First-principles data

trigonal InAgAu3 (No. 156) | PBE+D4 (remark: doubtful: it includes the strain energy of another functional's geometry) | formation energy 0.0 eV per atom